Simulation summary

r²SCAN run on trigonal MnCoGa in P3m1, No. 156 finished: shear modulus = 65 GPa, Young's modulus = 167 GPa